- hydroxylated α-Al₂O₃(0001) surface with 15.3 nm⁻² of bridging OH, reaction O-H* + Ge(OEt)4 → O-Ge(OEt)3* + EtOH (first ligand exchange), A_cell = 1.37 nm²: r2SCAN+rVV10 change in the cell's outward dipole (after the step, with any gaseous product gone, from the surface before the step) 0.17 e Å
- an O vacancy with added H near the interface of SiO2 on Si(001), 0.5 Å into the amorphous SiO2 from interface 1: DFT-HSE06 (remark: one site in one model; one charge is only metastable; the passivant doesn't stay bonded at the defect; its rebonding leaves an atom further out short of a bond; this method missed its lab check) transition level above valence band of Si (+3/+2) -0.03 eV, transition level above valence band of Si (+3/+1) -1.47 eV, transition level above valence band of Si (+2/+1) -2.90 eV
- amorphous GaZnO_x (Ga/Zn = 5/1), Ga atom (bonded to 4 O; 3.52 Å from the defect) at an O vacancy (charge 0; the missing O was bonded to 3 Ga; nearest metals Ga at 1.6 Å, Ga at 1.7 Å, Ga at 2.1 Å, Zn at 2.8 Å and Ga at 3.0 Å): DFT-r2SCAN (remark: such values missed their lab check; a learned potential made the glass) quadrupole coupling C_Q of ⁷¹Ga -11.9 MHz, field-gradient asymmetry η 0.61
- α-quartz silica, silicon-site mercury, charge -1, spin 1/2, about C2 symmetry, nucleus: Si with 4 O at 1.59 to 1.63 Å, 3.21 Å from the atom with the most spin, mean of 2 alike: PBEsol on HSE06 geometries (remark: the isotropic part lacks core polarization) isotropic ²⁹Si hyperfine coupling a 5.90 MHz, axial ²⁹Si hyperfine coupling b (A∥ = a + 2b) -0.66 MHz
- germanium-I, bismuth–bismuth complex (Bi_Ge–Bi_Ge), at the measured lattice, charge 0, atom: Bi with 6 Ge at 2.66 to 3.21 Å and 1 Bi at 3.30 Å, part of the defect: DFT-r2SCAN Bader charge of Bi (ground state) 0.12 e
- cubic Y2O3 in Ia-3, vanadium (V, which isn't a vacancy) on Y's site, on the Y site with 6 O neighbours at a mean 2.28 Å, net spin 2 μB at charge 0 and 3 μB at charge -1: DFT-HSE06 (remark: the host also self-traps holes; such barriers missed their lab check, and real ones can be far lower) classical capture barrier from the configuration-coordinate curves (hole capture at charge -1) 1.58 eV, Marcus capture barrier (hole capture at charge -1) 1.53 eV
- perovskite-phase SrZrO₃ with 2 sodium substituted for strontium and 1 oxygen vacancy for every 8 formula units, lowest in energy of the configurations tested, no applied stress, space group Pm, referred to pseudocubic axes a ≤ b ≤ c: r2SCAN+rVV10 (remark: not checked against measurements) lattice constant a 4.066 Å, lattice constant b 4.084 Å, lattice constant c 4.111 Å, volume per formula unit 68.25 Å³, mean bond angle at the anions that join octahedra 155.1 degrees, largest deviation of a cell angle from 90° 0.5 degrees
- Si in Fd-3m, Ru on Si's site at the perfect screw dislocation, Burgers vector 1/2⟨110⟩, line along ⟨110⟩, core structure: glide set, reconstructed with a double period, one defect per 15.4 Å of line: DFT-r2SCAN (remark: this method missed its lab check) binding energy to the dislocation (positive if they attract, Fermi level 0.21 eV above the valence band) 0.16 eV, binding energy to the dislocation (positive if they attract, Fermi level 0.57 eV above the valence band) 0.42 eV
- As_Si substituent at a Si dangling-bond site with three N back-bonds near the Si₃N₄/polar-Al₀.₂₅Ga₀.₇₅N interfaces, 1.0 Å into amorphous Si₃N₄ from interface 2 (N face, (000-1), of Al₀.₂₅Ga₀.₇₅N): DFT-r2SCAN (remark: one site in one model; one charge is only metastable; the glass itself may hold the carrier; includes a wider rearrangement of the stack; the same calculation in HSE06 missed its lab check) transition level above valence band of Al0.25Ga0.75N (+1/0) 0.13 eV, transition level above valence band of Al0.25Ga0.75N (-1/-2) 3.10 eV
- 4H-silicon carbide, interstitial ruthenium atom, 4H polytype, charge -1, spin 1/2, about C1 symmetry, nucleus: C with 3 Si at 1.76 to 1.95 Å and 1 Ru at 2.00 Å, 2.0 Å from the atom with the most spin: DFT-HSE06 isotropic ¹³C hyperfine coupling a 33.3 MHz, axial ¹³C hyperfine coupling b (A∥ = a + 2b) 27.6 MHz, net spin on the atom (in its Voronoi cell) 0.296 electrons, net s spin on the atom (in its PAW sphere) 0.010 electrons, net p spin on the atom (in its PAW sphere) 0.151 electrons
- amorphous In-Ga-Zn-O (In:Ga:Zn = 10:1:1), O atom (bonded to 4 In; 3.34 Å from the defect) at interstitial H (charge -1; as a hydroxyl; nearest metals In at 2.6 Å, In at 2.6 Å, In at 2.8 Å, In at 2.9 Å and Zn at 2.9 Å): DFT-r2SCAN (remark: such values missed their lab check; a learned potential made the glass; metals trap two of the electrons, and in HSE06 such forms are almost never as stable as charge +1; includes a lasting rearrangement of the glass) quadrupole coupling C_Q of ¹⁷O 3.01 MHz, field-gradient asymmetry η 0.10
- vacuum-separated ZrO₂ (101) slab containing 6 cation planes and constructed from the tetragonal structure (space group P42/nmc), subsurface co-doped with 1 La for Zr and 1 F for O per 45 Å² cell (second cation layer), clean, cell for indices 3.6 × 3.6 × 5.2 Å: r2SCAN on r2SCAN+rVV10 geometries (remark: not checked against measurements) solution energy (taking up hexagonal La2O3 and HF and giving off monoclinic ZrO2 and H2O) -1.114 eV per La, change on doping in the vacuum-level step (face near the dopants minus far face) 0.29 eV
- solid Bi(C15H39N4Si3) (C15H39N4Si3 has SMILES C[Si](C)(C)[N-]CCN(CC[N-][Si](C)(C)C)CC[N-][Si](C)(C)C), R-3 molecular crystal with 2 formula units in the primitive unit cell: r2SCAN-D4//rev-vdW-DF2 (remark: the same calculation in rev-vdW-DF2 missed its lab check on differences between like compounds) static sublimation energy (no vibrations) 126.9 kJ/mol, sublimation enthalpy at 298 K 123.0 kJ/mol, D4 dispersion part of the static sublimation energy 93.0 kJ/mol
- gas-phase ion-pair formation e⁻ + Hf(OMe)4(thf) → Hf(OMe)3(thf)⁺ + OCH3⁻ + e⁻, thf: tetrahydrofuran: ωB97M-V//ωB97X-D3(BJ) (remark: not checked against measurements) thermochemical threshold energy at 0 K 7.50 eV
- the aqueous cleavage of the Ga-N bond of GaCl2(H2O)-NHGa(OH)2(H2O) (a cluster model of GaN) by HF, 3 further explicit waters, etchant at 1 mol/L, a path on which the metal first binds the new group: r2SCAN-D4/SMD//B3LYP-D4 (remark: this method missed its lab check; includes the metal's uptake of water; the metal may hold too few waters; forms with a further bridge, which can be much lower, were left out) Gibbs energy of the reactant complex relative to the separated reactants (25 °C) -12.7 kJ/mol, Gibbs energy of the first transition state relative to the separated reactants (Ga-F forms, 25 °C) 7.6 kJ/mol, Gibbs energy of the intermediate relative to the separated reactants (with the bond whole and a new group other than water on the metal, 25 °C) -21.9 kJ/mol, Gibbs energy of the second transition state relative to the separated reactants (Ga-N breaks, 25 °C) 36.3 kJ/mol, Gibbs energy of the product complex relative to the separated reactants (25 °C) -44.7 kJ/mol
- bare Al(111) surface, O atom (bonded to C and Si; O-C 1.47 Å, O-Si 1.66 Å) of intact adsorbed Si(OEt)4, adsorbed at an areal density of 0.91/nm²: PBEsol ΔSCF on r2SCAN+rVV10 geometries (remark: not checked against measurements; the hole is probably overscreened in this small cell) core-level O 1s binding-energy shift (relative to O bonded to C and Si in gaseous Si(OEt)4, after adding the adsorbate-free surface's work function) 0.01 eV